Calculated properties

With r2SCAN, we obtain for potassium uranium osmium oxide (K2UOs3O12) in C2 a computed band gap including spin-orbit coupling of 0.00 eV.
With r2SCAN, we obtain for La3Au2 in C2/m a computed band gap including spin-orbit coupling of 0.00 eV.
Calculations on the Ti-Ir-Pt compound Ti2IrPt in P4/mmm with r2SCAN yield a computed band gap including spin-orbit coupling of 0.00 eV.
With r2SCAN, we obtain for Mg2PdPt9 in P4/mmm a computed band gap including spin-orbit coupling of 0.00 eV.
With HSE06, we obtain for magnesium zinc oxide (Mg31ZnO32) in Pm-3m a computed band gap including spin-orbit coupling of 6.32 eV.
Calculations on the Y-Ti-Co-Ir compound YTi2CoIr in I4mm with r2SCAN yield a computed band gap including spin-orbit coupling of 0.00 eV.
Calculations on gold gallium tin antimonide (Au4GaSn2Sb) in P2/m with HSE06 yield a computed band gap including spin-orbit coupling of 0.00 eV.
With r2SCAN, we obtain for La2Pt3Zn6 in P-62m a computed band gap including spin-orbit coupling of 0.00 eV.
With r2SCAN, we obtain for the La-Pt-Au-Sn compound La2Pt4AuSn3 in P-4m2 a computed band gap including spin-orbit coupling of 0.00 eV.
With r2SCAN, we obtain for hafnium molybdenum silicide (Hf2Mo3Si) in P63/mmc a computed band gap including spin-orbit coupling of 0.00 eV.
Calculations on the Y-Au-Al compound Y2Au6Al in P-3m1 with r2SCAN yield a computed band gap including spin-orbit coupling of 0.00 eV.
Calculations on the Y-Ga-Sn compound Y4Ga12Sn in Im-3m with r2SCAN yield a computed band gap including spin-orbit coupling of 0.00 eV.
Calculations on the Mg-Ni-Pt-Al compound MgNiPtAl in F-43m with r2SCAN yield a computed band gap including spin-orbit coupling of 0.00 eV.
With r2SCAN, we obtain for actinium iron cobalt boride (AcFeCoB2) in I-4m2 a computed band gap including spin-orbit coupling of 0.00 eV.
With r2SCAN, we obtain for Y3IrSe2 in Fddd a computed band gap including spin-orbit coupling of 0.00 eV.
Calculations on the Ba-Pt-In compound BaPt2In2 in I4/mmm with r2SCAN yield a computed band gap including spin-orbit coupling of 0.00 eV.
Calculations on the Ti-Ta-Nb-Mo compound Ti4Ta2NbMo2 in P-1 with r2SCAN yield a computed band gap including spin-orbit coupling of 0.00 eV.
With HSE06, we obtain for bismuth aluminum sulfide (BiAlS2) in P3m1 a computed band gap including spin-orbit coupling of 0.00 eV.
With HSE06, we obtain for Ta2MoTe6 in C2/m a computed band gap including spin-orbit coupling of 0.00 eV.
Calculations on BaSn2Bi2 in R-3m with HSE06 yield a computed band gap including spin-orbit coupling of 0.00 eV.
Calculations on calcium bismuth sulfide (CaBi3S6) in P21/m with HSE06 yield a computed band gap including spin-orbit coupling of 0.00 eV.
Calculations on CoRh6Ir in P4/mmm with r2SCAN yield a computed band gap including spin-orbit coupling of 0.00 eV.
Calculations on Ta6C5 in P3112 with r2SCAN yield a computed band gap including spin-orbit coupling of 0.00 eV.
Calculations on ScZnSb2 in Cm with r2SCAN yield a computed band gap including spin-orbit coupling of 0.00 eV.
With r2SCAN, we obtain for palladium gold arsenide (Pd6Au5As) in Immm a computed band gap including spin-orbit coupling of 0.00 eV.
With r2SCAN, we obtain for the Mn-Ni-Pt compound MnNi2Pt6 in C2/m a computed band gap including spin-orbit coupling of 0.00 eV.
With HSE06, we obtain for Pt2Te in C2/m a computed band gap including spin-orbit coupling of 0.00 eV.
With r²SCAN+rVV10, we obtain for Ba3 Ge2 Te6 in I4/mmm a computed band gap including spin-orbit coupling of 0.00 eV.
Calculations on HfTi4In3 in P4/mmm with r2SCAN yield a computed band gap including spin-orbit coupling of 0.00 eV.
Calculations on thallium iron oxide (Tl2Fe2O7) in R-3m with r²SCAN+U yield a computed band gap including spin-orbit coupling of 0.00 eV.
With r2SCAN, we obtain for hafnium tantalum carbide (Hf4TaC5) in I4/m a computed band gap including spin-orbit coupling of 0.00 eV.
Calculations on Au6 Ge2 Si1 Sr3 in P-3m1 with r2SCAN yield a computed band gap including spin-orbit coupling of 0.00 eV.